At the r²SCAN level, tetragonal W2Si [I4/mcm] shows a formation energy of -0.13 eV per atom.
At the r²SCAN level, Bi31FeO32Se16 [P4mm] shows a formation energy of -1.04 eV per atom.